Simulation summary

cobalt metal (Co) (Fm-3m), (1 1 1) slab, 4.0 Å film by PET-OMat-S (machine-learned potential) → surface energy σ 2.03 J/m²; vs experiment: Co (Fm-3m): mean surface energy 2.282 J/m² (high temperature, near melting point)
ZrTiW2N2 (Amm2), (010) surface, 7.0 Å film by PET-MAD-S 1.6 (machine-learned potential) (remark: doubtful: the cell's symmetry or starting geometry may have kept it from a lower structure) → surface energy σ 2.68 J/m²
Sc3Al (Pm-3m), (1 1 1) slab, 12.6 Å film by PBEsol → surface energy σ 1.41 J/m²
MoSi2C3 (Imm2), (0 1 0) slab, 9.6 Å film by r2SCAN (remark: doubtful: it includes the strain energy of another functional's geometry) → surface energy σ 1.73 J/m²
Co2AsSb (Cm), (0 1 0) slab, 11.0 Å film by LDA (remark: doubtful: it includes the strain energy of another functional's geometry) → surface energy σ 1.56 J/m²
Mn2SbBi (P-6m2), (11-20) slab, 6.3 Å film by WC (remark: doubtful: it includes the strain energy of another functional's geometry) → surface energy σ 1.14 J/m²
ZnSiS3 (Cc), (0 1 0) slab, 22.2 Å film by PBE (remark: doubtful: it includes the strain energy of another functional's geometry) → surface energy σ 0.40 J/m²
hexagonal iron monogermanide, (10-10) slab, 7.1 Å film by PBEsol → surface energy σ 1.63 J/m²
tantalum monophosphide (TaP) (P-6m2), (11-20) slab, 11.6 Å film by r2SCAN (remark: doubtful: it includes the strain energy of another functional's geometry) → surface energy σ 2.69 J/m²
NbPdSi (Pnma), (001) surface, 7.5 Å film by PET-OMAD-S (machine-learned potential) → surface energy σ 2.35 J/m²
CoAgCu3 (Imm2), (010) surface, 7.3 Å film by PBE → surface energy σ 1.42 J/m²
ThCr2Si2-type BaRh2As2 (I4/mmm), (101) surface, 3.8 Å film by PET-MAD-S 1.6 (machine-learned potential) → surface energy σ 0.97 J/m²